Simulation summary

We ran one-shot HSE06 on r2SCAN+rVV10 orbitals and geometries on the 4-cation-layer unsupported (101) slab of anatase TiO2 (space group I41/amd) (under -2% biaxial strain, clean surfaces) (remark: not checked against measurements) and found that its surface energy (mean of both faces, relative to the equally strained crystal) is 0.6 J/m².